Crystal; Symmetry; System; Method; Remark; Enthalpy of formation [eV atom⁻¹]
BaO₆PbTi₂; Fm3̄m; -; GGA-PBEsol; doubtful: it includes the strain energy of another functional's geometry; -2.76
TaPtSe2Te2; P3m1; -; GGA-PBE; doubtful: it includes the strain energy of another functional's geometry; -0.44
GeO₆OsSr₂; Fm3̄m; -; r²SCAN; -; -2.15
CuLaO₄Sr; Cmcm; -; r²SCAN; -; -2.52
AlGaN₄Sc₂; P1̄; ordered P1̄ structure with 80% unlike-atom pairs; AM05; -; -1.43
HfSe₈Ti₂Zr; P2/m; -; PW91; doubtful: it includes the strain energy of another functional's geometry; -1.23
NiBe3; Pm-3m; -; PET-OMat-S (machine-learned potential); -; -0.29
Pt₂Sn₃; P6₃/mmc; -; LDA; doubtful: it includes the strain energy of another functional's geometry; -0.48